Computed values

Compound & Case & Theory & Remark & Result \\
\hline
Al/W co-substituted Pca2₁ Hf$_{0.5}$Zr$_{0.5}$O$_2$ (Al on 12.5% of cation sites, W on 6.25% of cation sites) & stress-free, one Hf$_{13}$Zr$_{13}$Al$_4$W$_2$O$_{64}$ SQS, monodomain, 1 = long axis, 3 = polarization direction with fluorite as the nonpolar reference & r2SCAN+rVV10 & not checked against measurements & effective piezoelectric coefficient d33,f of a clamped film along c -7.00 pm/V \\
Pca2₁ Hf$_{0.5}$Zr$_{0.5}$O$_2$ & coherently strained (011) film, +3% biaxial, disorder represented by one Hf$_{16}$Zr$_{16}$O$_{64}$ quasirandom cell, single ferroelectric domain, 1-axis long, 3-axis parallel to the fluorite-referenced polarization & r²SCAN & not checked against measurements & piezoelectric charge constant d$_{33}$,f of a clamped film, perpendicular to the film plane -4.22 pm/V \\